Computed values

[rSCAN] lead mercury telluride (PbHgTe2) (R-3m): N(E) within ~0.2 eV of EF = 0.310 states/eV per atom, mean Fermi speed = 5.978 10⁵ m/s